Simulation summary

DFT-PBEsol predicts that triclinic Co3Nb2O8 (P-1, no. 2) has a transverse elastic wave velocity in the polycrystal of 3.163 km s⁻¹ and a Debye temperature derived from elastic moduli of 482.2 K.

DFT-HSE06 predicts that monoclinic PbScO2F (P21/m, no. 11) has a transverse elastic wave velocity in the polycrystal of 1.981 km s⁻¹ and a Debye temperature derived from elastic moduli of 258.7 K.

PET-MAD-S 1.6 (machine-learned potential) gives rhombohedral K3Ag3AsP (R3m, no. 160) a transverse elastic wave velocity in the polycrystal of 1.629 km s⁻¹ and a Debye temperature derived from elastic moduli of 180.7 K.

PET-OMat-S (machine-learned potential) predicts that orthorhombic Mn2Al3In (Fmmm, no. 69) has a transverse elastic wave velocity in the polycrystal of 3.604 km s⁻¹ and a Debye temperature derived from elastic moduli of 461.3 K.

DFT-PBEsol gives MgMn2P2 (P-3m1) a transverse elastic wave velocity in the polycrystal of 3.017 km s⁻¹ and a Debye temperature derived from elastic moduli of 414.2 K.

DFT-r2SCAN predicts that NiB (I41/amd) has a transverse elastic wave velocity in the polycrystal of 3.989 km s⁻¹ and a Debye temperature derived from elastic moduli of 667.0 K.

DFT-PBEsol gives orthorhombic Mg2HgZnTe4 (Pmm2, no. 25) a transverse elastic wave velocity in the polycrystal of 1.633 km s⁻¹ and a Debye temperature derived from elastic moduli of 171.7 K.

DFT-PBEsol gives orthorhombic Mn2SnTe4 (Cmmm, no. 65) (remark: not the ground state) a transverse elastic wave velocity in the polycrystal of 1.901 km s⁻¹ and a Debye temperature derived from elastic moduli of 213.5 K.

PET-MAD-S 1.6 (machine-learned potential) predicts that La4Te2Se2HF3 (Cm) has a transverse elastic wave velocity in the polycrystal of 2.433 km s⁻¹ and a Debye temperature derived from elastic moduli of 285.7 K.

DFT-PBEsol predicts that orthorhombic MgHg2ZnTe2S2 (Fmm2, no. 42) has a transverse elastic wave velocity in the polycrystal of 1.608 km s⁻¹ and a Debye temperature derived from elastic moduli of 178.8 K.

DFT-PBEsol predicts that orthorhombic Mo2RhNi (Pmmm, no. 47) has a transverse elastic wave velocity in the polycrystal of 3.462 km s⁻¹ and a Debye temperature derived from elastic moduli of 482.8 K.

MACE-MPA-0 (machine-learned potential) gives tetragonal ZnHgSn2As4 (I-4, no. 82) a transverse elastic wave velocity in the polycrystal of 1.698 km s⁻¹ and a Debye temperature derived from elastic moduli of 187.6 K.